compound  symmetry  case  observed  method  remark  E_vac − E_CBM [eV]
Mg₄S₂SeTe  P3m1  (11-20)-oriented surface, 6.3 Å film  -  PBE  -  3.20
scheelite zirconium germanate  -  (001)-oriented surface, 5.3 Å film  -  PBEsol  -  3.82
ZnLiKS₂  I-4m2  (100)-oriented surface, 7.8 Å film  -  MS2  -  2.45
SnSi₅  P3m1  (11-20)-oriented surface, 7.9 Å film, hydrogen-capped  -  PBEsol  -  3.58
SnGeBi4Te8  C2/m  sheet, 2 layers  -  rVV10  -  4.56
cesium nickel chloride  P6₃/mmc  (11-20)-oriented surface, 10.6 Å film  -  PBEsol  -  4.83
ZnCdMgO₃  Imm2  (100)-oriented surface, 8.3 Å film  -  LDA  -  4.91
Bi2O2S  I4/mmm  (100) surface, 7.6 Å film  -  SCAN  -  3.34
SnPbO₂  R3m  (11-20)-oriented surface, 3.8 Å film  -  PBE  -  2.44
aluminum monoselenide  C2/m  freestanding sheet, 5 layers  -  LDA  -  3.88
ZnHgSSe  P3m1  (11-20)-oriented surface, 8.1 Å film  -  RPBE  -  4.04
Al₃PAsSb  Cm  (010)-oriented surface, 4.1 Å film  -  revPBE  -  3.45
germanium monosulfide  -  Pb-for-Ge substitution in a sheet, 1 in 16  -  PBE  doubtful  3.37
PbMgO₂  P4mm  freestanding sheet, 1 layer  -  LDA  doubtful  2.43
Si₂GeN₄  P2₁/m  (010)-oriented surface, 4.4 Å film  -  PBEsol  -  5.07
Cd₃MgSe₂Te₂  P3m1  (11-20)-oriented surface, 4.5 Å film  -  PBEsol  -  3.31
TaVO5  P21/m  (010) surface, 9.3 Å film  -  HSE06  -  4.78
gallium(II) sulfide  P-6m2  freestanding sheet, 1 layer  -  HSE06@PBE  -  3.51
aluminum antimonide  F-43m  (110)-oriented surface, 11.0 Å film  electron affinity 3.65 eV (single crystal, (110) face, photoelectric threshold minus gap)  HSE06@PBE  -  4.04
PbSnSeTe  R3m  (11-20) surface, 8.8 Å film  -  LDA  -  4.15
Sb₂Ge₃O₉  P6₃/m  freestanding sheet, 2 layers  -  PBEsol+D3(BJ)  -  2.25
Ge₂Si  Imma  (100)-oriented surface, 4.0 Å film, hydrogen-capped  -  r2SCAN  -  2.71
chalcopyrite BeSiAs₂  -  (110)-oriented surface, 15.1 Å film  -  r2SCAN  -  4.76
BiSnSbTe₄  R3m  freestanding sheet, 2 layers  -  HSE06  doubtful  4.34
InAlN2  Cm  (010) surface, 6.6 Å film  -  HSE06@PBE  -  3.94
palladium selenite  P2₁/m  freestanding sheet, 2 layers  -  rev-vdW-DF2  -  4.34
rocksalt potassium fluoride  -  (110)-oriented surface, 9.4 Å film  -  PBE+D3(BJ)  -  0.94
ordered W₀.₅Mo₀.₅Se₂  Cm  freestanding sheet, 2 layers  -  HSE06@PBE  -  3.48
SnGe₂SSe₂  P3m1  (11-20)-oriented surface, 4.0 Å film  -  PBEsol  -  3.81
3C-aluminum nitride  -  (110)-oriented surface, 20.1 Å film  AlN (P63mc): electron affinity 1.9 eV  revPBE+D3(BJ)  -  2.63
Si3N4  -  (0001) film, about 7 Å thick, with Sb for the outermost N  -  rev-vdW-DF2  -  3.86
W2Se3S  Cm  sheet, 1 layer  -  HSE06@PBE  -  3.25